DFT results

interstitial H near the interface of amorphous Al2O3 on monolayer WSe2, 0.4 Å into the monolayer WSe2 from interface 2, bonded to 1 O at charge +1, bonded to 1 Al at charge -1 by HSE06+D3(BJ) (remark: one site in one model; a metastable level; its depth differs with its charge; this method missed its lab check) → 0/-1 transition energy above the valence-band top of single-layer WSe2 0.44 eV, ε(0/-1) below the CBM of monolayer WSe2 1.31 eV, (0/-1) charge transition level above the VBM of amorphous Al2O3 2.64 eV, E_CBM(a-Al2O3) − ε(0/-1) 2.80 eV